We ran r2SCAN+D3(BJ) on monoclinic niobium disulfide (NbS2) (space group C2/m, no. 12) and found that its mean S-site bond distance (CN = 3) is 2.473 angstrom.

When monoclinic HfPtS6Zr (space group Cm, no. 8) is calculated with r2SCAN+rVV10, the mean S-site bond distance (CN = 3) is 2.508 angstrom.